DFT results

According to r²SCAN, a (100) slab of Al₂Cu (ca. 9 Å thick, outermost aluminum exchanged for indium) has an electronic density of states near the Fermi level (within about 0.2 eV) of 0.453 states/eV per atom.

According to PBE, the (11-20) surface of CoNi2Si6 (P-3m1) (7.5 Å film) (remark: doubtful) has an electronic density of states near the Fermi level (within about 0.2 eV) of 0.240 states/eV per atom.

At the LDA level, the Au₂PbP₂ (110) surface (#63) (6.4 Å thin film) shows an electronic density of states near the Fermi level (within about 0.2 eV) of 0.373 states/eV per atom.

At the PBE level, the rutile RuO₂ (001) surface (9.4 Å thin film) shows an electronic density of states near the Fermi level (within about 0.2 eV) of 0.464 states/eV per atom.

According to PBEsol, CoNiGeSi (Pmc21) has an electronic density of states near the Fermi level (within about 0.2 eV) of 0.335 states/eV per atom.

At the LDA level, the Ni₂GeSi (001) surface (#4) (13.7 Å thin film) shows an electronic density of states near the Fermi level (within about 0.2 eV) of 0.422 states/eV per atom.

According to PBE, B19 MoIr (Pmma) has an electronic density of states near the Fermi level (within about 0.2 eV) of 0.697 states/eV per atom and an average electron speed at the Fermi level of 5.560 10⁵ m/s.

According to PBEsol, the CuAl₃ (111) surface (#221) (6.7 Å thin film) (remark: doubtful) has an electronic density of states near the Fermi level (within about 0.2 eV) of 0.407 states/eV per atom.

At the r²SCAN level, the TaC (110) surface (#216) (5.1 Å thin film) shows an electronic density of states near the Fermi level (within about 0.2 eV) of 0.250 states/eV per atom.

At the PBEsol level, a (111) slab of CoSi₂ (around 9 Å in thickness) shows an electronic density of states near the Fermi level (within about 0.2 eV) of 0.693 states/eV per atom.

According to PBE, the Na₆SiTe (11-20) surface (#187) (8.0 Å thin film) has an electronic density of states near the Fermi level (within about 0.2 eV) of 0.463 states/eV per atom.

According to optB86b-vdW, NiCu2Al3 (P-3m1) has an electronic density of states near the Fermi level (within about 0.2 eV) of 0.207 states/eV per atom.

At the LDA level, Sc₂SeTe₂ (#166) shows an electronic density of states near the Fermi level (within about 0.2 eV) of 0.129 states/eV per atom.

According to vdW-DF-C09, the Co₆Pd (100) surface (#12) (12.6 Å thin film) has an electronic density of states near the Fermi level (within about 0.2 eV) of 1.156 states/eV per atom, a spin polarization near EF of -73.42 % and a maximum local spin moment of 1.882 Bohr magnetons.

At the PBE level, a (0001) slab of Mg₃Sn (ca. 10 Å thick, outermost magnesium exchanged for zinc) (remark: doubtful) shows an electronic density of states near the Fermi level (within about 0.2 eV) of 0.407 states/eV per atom.

At the LDA level, TaSiAs (#129) shows an electronic density of states near the Fermi level (within about 0.2 eV) of 0.248 states/eV per atom.

At the PBEsol level, Mg₃Au (#194) shows an electronic density of states near the Fermi level (within about 0.2 eV) of 0.294 states/eV per atom.

At the PBEsol level, the TiW₂ (100) surface (#69) (7.9 Å thin film) shows an electronic density of states near the Fermi level (within about 0.2 eV) of 1.000 states/eV per atom.

At the PBEsol level, rock-salt HfC (Fm-3m) shows an electronic density of states near the Fermi level (within about 0.2 eV) of 0.144 states/eV per atom.

At the WC level, the ZrTi₅N₆ (100) surface (#12) (19.2 Å thin film) shows an electronic density of states near the Fermi level (within about 0.2 eV) of 0.436 states/eV per atom.

At the WC level, BaNi₂AsP (#107) shows an electronic density of states near the Fermi level (within about 0.2 eV) of 0.751 states/eV per atom.

At the PBEsol level, the Ni₂CuZn (110) surface (#225) (6.0 Å thin film) (remark: doubtful) shows an electronic density of states near the Fermi level (within about 0.2 eV) of 0.685 states/eV per atom.

At the LDA level, the HfCoNiSi₂ (100) surface (#119) (3.7 Å thin film) shows an electronic density of states near the Fermi level (within about 0.2 eV) of 0.579 states/eV per atom.

At the optB86b-vdW level, the (110) surface of B2 RhAl (Pm-3m) (12.7 Å film) shows an electronic density of states near the Fermi level (within about 0.2 eV) of 0.325 states/eV per atom.

At the PW91 level, TaNbAsP (#44) shows an electronic density of states near the Fermi level (within about 0.2 eV) of 0.157 states/eV per atom and an average electron speed at the Fermi level of 3.266 10⁵ m/s.

At the PBEsol level, InGaBAs3 (P3m1) shows an electronic density of states near the Fermi level (within about 0.2 eV) of 0.068 states/eV per atom.

At the revPBE level, a (11-20) slab of Ta₂BP (~8 Å thick, indexed on the ordered crystal's axes, outermost B replaced by Ga) shows an electronic density of states near the Fermi level (within about 0.2 eV) of 0.629 states/eV per atom.

According to r²SCAN, Ta₂Ga₃ (#83) has an electronic density of states near the Fermi level (within about 0.2 eV) of 0.437 states/eV per atom.

At the LDA (VWN) level, the (0001) surface of 4H-Ag (P63/mmc) (11.8 Å film) shows an electronic density of states near the Fermi level (within about 0.2 eV) of 0.286 states/eV per atom.

At the MS2 level, the Li₃Ga₂ (0001) surface (#166) (4.6 Å thin film) shows an electronic density of states near the Fermi level (within about 0.2 eV) of 0.548 states/eV per atom.

At the r²SCAN level, the CoAl₆ (010) surface (#71) (9.4 Å thin film) shows an electronic density of states near the Fermi level (within about 0.2 eV) of 0.478 states/eV per atom.

At the PBEsol level, the (110) surface of L10 MnGa (P4/mmm) (15.3 Å film) shows an electronic density of states near the Fermi level (within about 0.2 eV) of 0.597 states/eV per atom, a spin polarization near EF of -24.52 % and a maximum local spin moment of 3.242 Bohr magnetons.